{"formula": "Cs₂Rh₂PtGe₃", "sg": "Cmcm", "xc": "DFT-PBEsol", "net spin moment [μB per atom]": 0.00}
{"formula": "TiAuIn", "sg": "F4̄3m", "xc": "DFT-r2SCAN", "net spin moment [μB per atom]": 0.00}
{"formula": "Fe₂Co₃NiGaSi", "sg": "Pmn2₁", "xc": "DFT-r2SCAN", "net spin moment [μB per atom]": 1.42}
{"formula": "Lu₂OsAl₃", "sg": "R3̄m", "xc": "DFT-r2SCAN", "net spin moment [μB per atom]": 0.00}
{"formula": "TaTcC₂", "sg": "Imm2", "xc": "DFT-r2SCAN", "net spin moment [μB per atom]": 0.00}
{"formula": "HfMo₃Se₈", "sg": "P3m1", "xc": "HSE06+D3", "net spin moment [μB per atom]": 0.00}
{"formula": "In₃Si₄S₃", "sg": "P3̄m1", "xc": "r2SCAN+rVV10", "net spin moment [μB per atom]": 0.00}
{"formula": "Sr12Ga14O33", "sg": "P1", "xc": "DFT-HSE06", "net spin moment [μB per atom]": 0.00}
{"formula": "ordered Ba₀.₅Ca₀.₅H₂", "sg": "Pnma", "xc": "DFT-r2SCAN", "net spin moment [μB per atom]": 0.00}
{"formula": "tantalum disulfide (TaS₂)", "sg": "P6₃mc", "xc": "r2SCAN+rVV10", "net spin moment [μB per atom]": 0.00}
{"formula": "Cs₅C₁₆", "sg": "R3̄m", "xc": "r2SCAN+rVV10", "net spin moment [μB per atom]": 0.00}
{"formula": "ordered Ba₀.₅Ca₀.₅O", "sg": "R3̄m", "xc": "DFT-r2SCAN", "net spin moment [μB per atom]": 0.00}